Simulation summary

crystal & space group & system & experimental value & theory & refractive index n at 589 nm with electron-hole interaction \\
\hline
Mg2Al2S3Te2 & P-3m1 & - & - & HSE06+BSE & 2.704 \\
MgCdZn2S4 & I-42m & +1.5% uniaxial strain along [110] & - & HSE06+BSE & 2.481 \\
HfSnO4 & Cmmm & -4.5% biaxial strain parallel to (001), zero out-of-plane strain & - & HSE06+BSE & 2.036 \\
CsPb2F5 & I4/mmm & uniaxially strained by +1.6% along [100] & - & HSE06+BSE & 2.018 \\
K2Mg2Si2O7 & P-31m & - & - & HSE06+BSE & 1.766 \\
TlKCl2 & R-3m & - & - & HSE06+BSE & 2.027 \\
MgGa2O4 & Cmcm & - & MgGa2O4 (spinel, Fd-3m): refractive index = 1.869 (single crystal, at 800 nm, ellipsometry) & HSE06+BSE & 1.993 \\
Sr2SeI2 & P-3m1 & - & - & HSE06+BSE & 2.295 \\
ZrGeO4 & Cmmm & +1.5% (001) biaxial strain & - & HSE06+BSE & 2.148 \\
MgZn2SSe2 & I-4m2 & +1% (100) biaxial strain & - & HSE06+BSE & 2.663 \\
AlB3N4 & P-4m2 & +2.4% biaxial strain in the (001) plane & - & HSE06+BSE & 2.168 \\
Sc2AlGaN4 & C2/m & -1.2% biaxial strain in the (001) plane & - & HSE06+BSE & 2.856 \\
Sr2OS & R-3m & - & - & HSE06+BSE & 2.269 \\
Ra2LaSbO6 & R-3 & - & - & HSE06+BSE & 2.127 \\
N2H8AtCl & F-43m & - & - & HSE06+BSE & 1.958 \\
zinc-blende BeS & F-43m & +2% uniaxial strain along [110] & - & HSE06+BSE & 2.497 \\
gamma-Si3N4 & Fd-3m & +5.4% shear, axes [001] and [110] & unstrained Si3N4 (amorphous, noncrystalline): refractive index = 2.022 (at 619.9 nm) & HSE06+BSE & 2.338 \\
In3ScO6 & R-3 & on the lattice of Y3ScO6 & - & G0W0+BSE & 2.215 \\
MgZnO2 & Cmmm & +1% biaxial strain in the (001) plane, other dimensions held & - & HSE06+BSE & 1.940 \\
AlGaN2 & Pmn2_1 & - & - & HSE06+BSE & 2.312 \\
MgTe & F-43m & -3% biaxial strain in the (111) plane, other dimensions held & - & HSE06+BSE & 2.648 \\
Li2InGaS3Se & P1 & - & - & HSE06+BSE & 2.526 \\
Al2B3N5 & Imm2 & external pressure of 9 GPa & - & HSE06+BSE & 2.181 \\
MgO & - & under uniaxial strain of +2% in the [001] direction, other dimensions fixed & unstrained MgO (Fm-3m): refractive index = 1.736 (visible spectrum) & G0W0+BSE & 1.757 \\